thermal ALD of ZrAl3 on Al-terminated D023-ZrAl3(110) from Zr(N(CH3)2)3Cp, then Al(N(CH3)2)3, then H2, doses: 10 Pa for 2 s then 100 Pa for 10 s then 100 Pa for 10 s, with 5 s purges | a mean-field microkinetic model on rev-vdW-DF2 (worse than guessing on published processes) (remark: this model missed its lab check; the model has no sink for the precursor's carbon, so any that stays limits growth; saturation is unsure, as dense layers rebuild the surface; no growth of ZrAl3, with solid ZrC favoured; that may be false, as this functional puts deposition too far uphill) | net Al deposition per ALD cycle at 100 °C: 0.00 atoms/nm² | net Zr deposition per ALD cycle at 100 °C: 0.00 atoms/nm²